Calculated properties

We ran RPBE on NaAgCO3 [P63/mmc] (remark: doubtful: it includes the strain energy of another functional's geometry) and found that its enthalpy of mixing ΔH_mix from the P63/mmc end members Na2CO3 and Ag2CO3 is -17.60 meV per atom.